TM gives trigonal MgP2Zn2 [P-3m1] (remark: doubtful: the cell isn't fully relaxed) a calculated band gap of 0.67 eV. HSE06 predicts that tetragonal Na2PS4Tl [I-42m] has a calculated band gap of 3.72 eV. r2SCAN predicts that rhombohedral BeCd3S2Se2 [R3m] has a V/N of 24.1 Å3/atom. PET-OMAD-S (machine-learned potential) gives RhAsS [P213] an aggregate compressional wave velocity V_P of 5.998 km/s, a transverse acoustic velocity v_T in polycrystalline form of 3.398 km/s and an elastic Debye temperature θ_D of 447.0 K.